First-principles data

| Compound | Space group | System | Theory | Remark | ΔH_f [eV atom⁻¹] | lab value |
|---|---|---|---|---|---|---|
| Hf5Ni3 | P4/mmm, No. 123 | - | rev-vdW-DF2 | doubtful: it includes the strain energy of another functional's geometry | -0.36 | - |
| Hf3TiP4 | P-6m2, No. 187 | 0% unlike-species pairs, P-6m2 ordering | TM | doubtful: it includes the strain energy of another functional's geometry | -1.32 | - |
| NbW2S3Te2Se | Cm | - | DFT (LDA) | doubtful: it includes the strain energy of another functional's geometry | -0.72 | - |
| Sn2SiSe3S | Cm | Cm order with 39% unlike pairs | DFT-PBEsol | - | -0.39 | - |
| HfPt2Se5Te | Cm | - | rev-vdW-DF2 | - | -0.59 | - |
| BaCoF6 | R-3m, No. 166 | - | r²SCAN+rVV10 | - | -2.85 | - |
| Rh4BiP3S4 | P1, No. 1 | 42% unlike-species pairs, P1 ordering | DFT-PBEsol | - | -0.66 | - |
| wurtzite AlSb | P6_3mc, No. 186 | - | DFT-PBEsol | - | -0.11 | AlSb (zincblende, F-43m): formation enthalpy -50.2 kJ/mol (300 K) |